Simulation summary

romarchite (tin(II) oxide), nearest-neighbor Na(Sn)–K(Sn) pair
functional: HSE
association energy (K(Sn)^{-1} + Na(Sn)^{-1} ⇌ (K(Sn)–Na(Sn))^{-2}, positive if bound): -0.16 eV

magnesium zinc selenide MgZn7Se8 (F-43m), (110)-oriented surface, MgZn3Se4-terminated, with Zn4Se4 beneath, from the bulk band edges
functional: r²SCAN
ionisation energy: 6.0 eV